Computed values

RPBE//rev-vdW-DF2 gives Ir(CH2CHCH2)(ads) → Ir(ads) + CH2CHCH2(ads) on IrSi(011) (b < a < c), Si termination, Si precoverage 15.3 nm⁻² (simulation cell of 1.57 nm² in the surface plane) (remark: the surface itself rearranges; an adsorbed state may be short-lived; the layer is metastable; no saddle was found on the path; the top lies below the separated reactants or products) a forward barrier on the proposed reaction coordinate, measured from the adsorbed reactant of 0.33 eV and an E_max(proposed path) − E(separately adsorbed products) of -0.12 eV.

rev-vdW-DF2 gives the reaction Cu(hfac)2* → Cu(hfac)* + hfac* on Al/Cu-terminated θ-CuAl2(101) (hfac: hexafluoroacetylacetonate) (remark: this method missed its lab check; a bond is so stretched that an adsorbate may be little more than its pieces; the program warned about an electronic state; it probably has a faster way to split; no saddle was found on the path; further bonds break past the saddle; the top lies below the separated reactants or products) a forward barrier on the proposed reaction coordinate, measured from the adsorbed reactant of -0.04 eV.